Computed values

r2SCAN meta-GGA run on hexagonal V4BeGeC2 (space group P-6m2) finished: formation enthalpy = -0.41 eV/atom
HSE06 hybrid DFT run on Cs2MoCl4 (space group P4/mmm) finished: calculated bandgap energy = 3.38 eV
r2SCAN+rVV10 run on hexagonal K3P (space group P6_3/mmc) finished: G = 8 GPa, Young's modulus = 21 GPa
DFT (PBE) run on orthorhombic YCuS2 (space group Pnma) finished: net spin moment = 0.00 Bohr magnetons per atom